DFT results

Rb3Ca2Br6F (space group I4/mmm) by r2SCAN+rVV10 → enthalpy of formation -2.4 eV atom⁻¹
Na2TlNbS4 (space group Fmm2) by r2SCAN+rVV10 → enthalpy of formation -1.1 eV atom⁻¹
Cu2ScF8 (space group C2/m) by r²SCAN → enthalpy of formation -2.6 eV atom⁻¹
CsMn(CN)3 (space group Fm-3m) by r²SCAN → enthalpy of formation -0.2 eV atom⁻¹
Mn2HfS4 (space group P4122) by r²SCAN → enthalpy of formation -1.4 eV atom⁻¹
Zr12InSn3 (space group P4/mmm) by r²SCAN → enthalpy of formation -0.4 eV atom⁻¹
K2LiCdF6 (space group Fm-3m) by r²SCAN → enthalpy of formation -2.6 eV atom⁻¹
HfZr3Ti (space group Cmcm) by r²SCAN → enthalpy of formation 0.1 eV atom⁻¹